Within r2SCAN, LiBa4B3N6 (Im-3m) is found to have a V/N of 17.3 Å^3/atom.
Cl at infinite dilution in rocksalt manganese mononitride was studied in r2SCAN, where its solution energy of Cl on the N site equals 1.50 eV, its N-site substitutional solution enthalpy of Cl at solute saturation equals 3.64 eV and its Cl_N defect relaxation volume ΔV_rel equals 14.8 Å^3.
PbGa26N27 (Fm-3m) was studied in r2SCANh, where its crystal density equals 7.73 g/cc and its signed distance to the hull of all other phases (positive above) equals 545 meV atom⁻¹.
triclinic RuTa₈Ti₇C₁₆ (P1̄) was studied in r2SCAN, where its bulk modulus K equals 299 GPa.
FeB-type hafnium monosilicide was studied in r2SCAN+rVV10, where its crystal density equals 10.21 g/cc, its signed distance to the hull of all other phases (positive above) equals -85 meV atom⁻¹, its cohesive energy equals 6.63 eV atom⁻¹ and its density of states at the Fermi level equals 0.19 per eV per atom. Experimentally, HfSi (Pnma) has a density of 10.27 g/cm³ (FeB type).
Within r2SCAN, cubic ordered Ge₀.₈₇₅Si₀.₁₂₅(211) surface (P4̄3m) (remark: may be polar) is found to have a γ_surf of 1.26 J m-2.
orthorhombic perovskite calcium titanate was studied in r2SCAN (on a learned potential's structures, which DFT didn't relax again where its forces were small, with any size correction from that potential's own relaxations) (remark: here with no correction for the supercell's size), where its O vacancy migration barrier along the lowest-energy path equals 0.39 eV.
The (010) surface of Tl2Mn3F8 (Cmmm) was studied in r2SCAN+U, where its γ_surf equals 0.42 J m-2.
Within RPBE, tetragonal Zr₅Te₄(110) surface (I4/m) is found to have a ΔE_ads of undissociated NH₃ at the RPBE level of -0.66 eV.
Within r2SCAN+rVV10, tetragonal InPb₂I₅ (I4/mcm) is found to have an E_form of -0.66 eV atom⁻¹.
orthorhombic ordered CaMg₀.₅Zn₀.₅ (Cmcm) was studied in r2SCAN, where its average energy of a set of vacancies equals 1.00 eV.
monoclinic Sc₆Sb₅Te (C2/m) was studied in r2SCAN, where its V/N equals 25.4 Å^3/atom.